DFT results

When Cd2 Mg3 Te6 Zn1 (P3m1) is calculated with DFT-PBEsol, the C13 is 26.81 GPa, the C33 is 68.62 GPa, the C44 is 10.82 GPa, the isotropic Poisson ratio (VRH) is 0.351, the isotropic aggregate VP is 3.457 km/s and the transverse sound velocity vt of the polycrystalline aggregate is 1.656 km/s.